First-principles data

monoclinic potassium fluoroselenite (P2₁/m) was studied in evGW0@r2SCAN, where its theoretical VBM–CBM gap equals 7.54 eV.
Within r²SCAN, tetragonal In3 La1 Pd1 (I4mm) is found to have an electrical resistivity at 300 K of 28.3 uOhm cm.
rhombohedral Ca4 H1 I1 P2 (R3̄m) was studied in r2SCAN+SOC, where its me* equals 0.60 m₀.
cubic Co1 Rh1 Ti1 Zn1 (F4̄3m) (at 20 GPa) was studied in r2SCAN+rVV10, where its near-Fermi-level density of states (DOS, window half-width ≈ 0.2 eV) equals 0.139 states/eV per atom.